According to PBEsol, NbTiC2 in P-6m2 has a ΔEf of -0.6 eV per atom.